{"compound": "Ca4SmB3O10", "space_group": "Cm", "system": "La substituting for Ca (site 1 of 2), 1 in 8", "method": "DFT-PBEsol", "substitution energy [eV]": -0.66}
{"compound": "tetragonal AuZr4Ge", "space_group": "No. 124", "system": "Si dopant on a Ge site, 1 in 4", "method": "BEEF-vdW", "average DOS within approximately ±0.4 eV of the Fermi level [states/eV per atom]": 0.991}
{"compound": "monoclinic V5Se2S2", "space_group": "No. 12", "system": "(001) facet, 6.4 Å film", "method": "DFT-r2SCAN", "remark": "doubtful", "electron work function [eV]": 3.74}
{"compound": "orthorhombic PdNb6Ta5", "space_group": "No. 71", "method": "DFT-PBEsol", "remark": "without LO-TO splitting", "maximum zone-center phonon frequency (no LO-TO splitting) [cm^-1]": 214}
{"compound": "orthorhombic SnCa2O4", "space_group": "No. 55", "system": "B dopant on a Sn site, 1 in 4", "method": "DFT (LDA)", "remark": "doubtful: it includes the strain energy of another functional's geometry", "substitution energy [eV]": 1.39}
{"compound": "cubic Sn4Pt4Mn3Li", "space_group": "No. 215", "method": "DFT (LDA)", "magnetic moment per atom [Bohr magnetons per atom]": 0.89}
{"compound": "rhombohedral Zn4Y3Mg", "space_group": "No. 166", "method": "r²SCAN+rVV10", "average DOS within approximately ±0.4 eV of the Fermi level [states/eV per atom]": 0.564}
{"compound": "monoclinic Sc5RbSe8", "space_group": "No. 12", "method": "PET-OMat-S (machine-learned potential)", "arithmetic mean of the Voigt and Reuss shear moduli [GPa]": 22.54, "polycrystalline Young's modulus (Hill) [GPa]": 56.52, "maximum zone-centre vibrational frequency of the computational cell [cm^-1]": 296.5, "polycrystalline Poisson's ratio ν (Hill average)": 0.254, "longitudinal wave velocity of the polycrystalline aggregate [km/s]": 4.008, "transverse wave speed cT in a polycrystalline solid [km/s]": 2.303}
{"compound": "tetragonal FeCu3S4", "space_group": "No. 121", "system": "Au dopant on a Fe site, 1 in 4", "method": "DFT-PBEsol", "average DOS within approximately ±0.4 eV of the Fermi level [states/eV per atom]": 0.655, "spin polarisation near the Fermi level [%]": 10.23, "total magnetic moment per cell [Bohr magnetons]": 7.886, "maximum atom-resolved spin moment [Bohr magnetons]": 2.478}
{"compound": "monoclinic SnGeBi4Te8", "space_group": "No. 8", "system": "freestanding sheet, 1 layer", "method": "DFT (LDA)", "remark": "doubtful", "electron affinity [eV]": 5.17}
{"compound": "Ag5In", "space_group": "R32", "system": "Cd substituting for In, 1 in 4", "method": "DFT-r2SCAN", "substitution energy [eV]": 0.02}
{"compound": "La2YScO6", "space_group": "Pm", "system": "neutral La vacancy (site 2 of 2), 30-atom cell", "method": "DFT-r2SCAN", "total magnetic moment per cell [Bohr magnetons]": 1, "maximum atom-resolved spin moment [Bohr magnetons]": 0.633}